DFT results

r2SCAN+rVV10 run on isolated slab with 8 metal-atom layers built from bulk ferroelectric Pca21 Hf₀.₅Zr₀.₅O₂ in the (011) orientation, polarization along c, Hf and Zr on alternating planes, (1×2) surface cell of 75 Å² with 1 OH⁻ bound to the positive side and 1 H⁺ to the negative side (remark: not checked against measurements) finished: in-plane polar displacement of cations relative to anions at the film centre (magnitude) = 0.176 Å
r2SCAN+rVV10 run on unsupported 5-cation-layer ZrO₂ (101) slab cleaved from the tetragonal P42/nmc phase, both surfaces with 4 × (2 F in place of one O) per 45 Å² cell each, indexed to a 3.6 Å × 3.6 Å × 5.2 Å cell (remark: not checked against measurements; it may have no barrier to the lower form; only metastable) finished: in-plane polar displacement of cations relative to anions at the film centre (magnitude) = 0.057 Å
r2SCAN+rVV10 run on unsupported 8-cation-layer HfO₂ (112) slab cleaved from the tetragonal P42/nmc phase, indexed in a 3.6 × 3.6 × 5.2 Å basis, double-sided HCl adsorption, 3 per side per 36 Å² cell (remark: not checked against measurements; it may have no barrier to the lower form; only metastable) finished: in-plane polar displacement of cations relative to anions at the film centre (magnitude) = 0.072 Å, absolute value of the out-of-plane polar displacement u_OOP (cations relative to anions, slab centre) = 0.013 Å